Computed values

Compound & System & Functional & Remark & Result \\
\hline
BHF* dissociation to BF* + H* at the (211) surface of rhodium & - & r2SCAN+rVV10//rev-vdW-DF2 & not checked against measurements; the slab's lower magnetic state isn't used & reaction energy (each species adsorbed separately) -1.72 eV \\
ZnEt2 adsorbed on amorphous InGaZnO4 with 6.9 OH per nm² & associative (non-dissociative) adsorption at 0.43 nm⁻² & rev-vdW-DF2//r2SCAN+rVV10 & not checked against measurements; one small patch, and a learned potential made the glass; the surface is metastable, as it has a lower form & adsorption energy (negative if bound) -0.91 eV \\